* BaZn$_{2}$As$_{2}$ in Pnma, orthorhombic: revPBE+D3(BJ) (remark: doubtful: it includes the strain energy of another functional's geometry) enthalpy of formation -0.63 eV/atom
* Cs$_{2}$Zn$_{2}$Cl$_{3}$Br$_{3}$ in P$\bar{6}$m2, hexagonal: PET-OMAD-S (machine-learned potential) enthalpy of formation -1.46 eV/atom
* Mg$_{2}$CdZnO$_{4}$(11$\bar{2}$0) surface in P3m1, trigonal, 6.6 Å thick: PBE0@PBE ionisation energy 7.29 eV
* antimony(III) selenide in Pnma, orthorhombic, 2D sheet, 1 ML: PBE+D3(BJ) energy of cleavage 0.55 J m⁻²
* Na$_{4}$HF$_{3}$ in Pm$\bar{3}$m, cubic: r2SCAN+D3(BJ) shear modulus (VRH average) 32.98 GPa, Hill Young's modulus E$_{H}$ 80.49 GPa, E$_{mix}$ (ref. NaF and NaH, both Fm$\bar{3}$m) 3.732 meV atom⁻¹, Poisson's ratio from the Hill-averaged bulk and shear moduli 0.220, speed of sound (longitudinal, polycrystalline) 6.016 km s⁻¹, shear sound speed (polycrystalline) 3.603 km s⁻¹
* CoAgAl(11$\bar{2}$0) surface in P3m1, trigonal, 5.6 Å thick: DFT-PBE surface energy γ 1.15 J m⁻²
* ordered In$_{0.5}$Ga$_{0.5}$P in Cm, monoclinic: DFT-PBE (remark: doubtful: it includes the strain energy of another functional's geometry) enthalpy of formation -0.31 eV/atom
* Tl2BiSbSe4 in C2/m, (010) surface, 8.4 Å film: DFT (LDA) CBM depth below vacuum 3.82 eV